Calculated properties

gaseous Nb(CH3C(CH2)(CH3)N)(N(CH3)2)3 was studied in ωB97M-V//ωB97X-D3(BJ), where its ground-state spin multiplicity equals 2.
gaseous Al(Me-amd) (name: (N,N'-dimethylacetamidinato)aluminium) was studied in ωB97M-V//ωB97X-D3(BJ), where its ground-state spin multiplicity equals 1.
gaseous ZrCp2⁻ (anion of: bis(cyclopentadienyl)zirconium) was studied in ωB97M-V//ωB97X-D3(BJ), where its ground-state spin multiplicity equals 4.
Within ωB97M-V//ωB97X-D3(BJ), gaseous CuClBr⁺ (rearranged, cation of: bromochlorocopper) is found to have a ground-state spin multiplicity of 1.
Within ωB97M-V//ωB97X-D3(BJ), gaseous IrMe(CO)4 (name: tetracarbonyl(methyl)iridium) is found to have a ground-state spin multiplicity of 1.
gaseous FeCpEt(CO)2 was studied in ωB97M-V//PBE0-D3(BJ), where its ground-state spin multiplicity equals 1.
gaseous Si(CF3)F (name: fluoro(trifluoromethyl)silicon) was studied in ωB97M-V//ωB97X-D3(BJ), where its ground-state spin multiplicity equals 1.
gaseous CoCl(CO)3⁻ (anion of: tricarbonylchlorocobalt) was studied in ωB97M-V//ωB97X-D3(BJ), where its ground-state spin multiplicity equals 2.
gaseous Ta(NtBu)(NEt2)2⁻ (anion of: (tert-butylimido)bis(diethylamido)tantalum) was studied in ωB97M-V//ωB97X-D3(BJ), where its ground-state spin multiplicity equals 1.
Within ωB97M-V//ωB97X-D3(BJ), gaseous Co(NH2)(chd) (name: amido(1,3-cyclohexadiene)cobalt) (remark: a ground state's spin is unsure) is found to have a ground-state spin multiplicity of 3.
Within ωB97M-V//ωB97X-D3(BJ), gaseous La(NH2)2⁻ (anion of: diamidolanthanum) is found to have a ground-state spin multiplicity of 1.
gaseous IrCp(C2Me2)⁺ (cation of: (2-butyne)(cyclopentadienyl)iridium) was studied in ωB97M-V//ωB97X-D3(BJ), where its ground-state spin multiplicity equals 2.
Within ωB97M-V//ωB97X-D3(BJ), gaseous Ni(NMe2)⁺ (cation of: (dimethylamido)nickel) is found to have a ground-state spin multiplicity of 3.
Within ωB97M-V//ωB97X-D3(BJ), gaseous MoCp(NO)⁺ (cation of: (cyclopentadienyl)(nitrosyl)molybdenum) (remark: spin-contaminated) is found to have a ground-state spin multiplicity of 2.
gaseous Co(SiCl3)⁺ (rearranged, cation of: (trichlorosilyl)cobalt) was studied in ωB97M-V//ωB97X-D3(BJ) (remark: a ground state's spin is unsure), where its ground-state spin multiplicity equals 4.
Within ωB97M-V//ωB97X-D3(BJ), gaseous ZrCl2 (name: zirconium dichloride) is found to have a ground-state spin multiplicity of 3.